{"formula": "cubic BAs", "sg": "#216", "case": "O interstitial, neutral, defect concentration 1 × 10²⁰ cm⁻³", "xc": "HSE06 (partly with r2SCAN force constants) + T-matrix and Boltzmann transport", "remark": "the same calculation in r2SCAN missed its lab check; from a small supercell, whose images affect the defect strongly; rough, as an atom is too loosely held to be harmonic", "lattice thermal conductivity at 200 K [W/(m K)]": 302, "lattice thermal conductivity at 400 K [W/(m K)]": 192, "lattice thermal conductivity at 600 K [W/(m K)]": 152}